DFT results

Within r2SCAN, In6Pd5 (space group C2/m, No. 12) is found to have a cell length a of 8.013 Å, a lattice parameter b of 13.57 Å and a unit-cell parameter c of 4.570 Å.
Within r2SCAN, O substituting for N (next to 6 Hf) in Hf3ZrN2 (space group P-3m1) (1 in 12) is found to have a cell length a of 6.479 Å, a unit-cell parameter c of 5.185 Å, a ⟨d_NN⟩ (dopant site, 6-fold coordination) of 2.297 Å and a change in cell volume per atom of -0.081 %.